With r2SCAN meta-GGA, we obtain for InAs in F-43m, No. 216 (sheared along [1-10] on (110), cell otherwise free to relax) an interatomic distance of the most elongated In-As neighbor pair at 38.5% applied shear strain of 2.688 angstrom, an interatomic distance of the most elongated In-As neighbor pair at 42% applied shear strain of 2.693 angstrom, an interatomic distance of the most elongated In-As neighbor pair at 45.5% applied shear strain of 2.698 angstrom, an interatomic distance of the most elongated In-As neighbor pair at 49% applied shear strain of 2.704 angstrom and an interatomic distance of the most elongated In-As neighbor pair at 52.5% applied shear strain of 2.709 angstrom.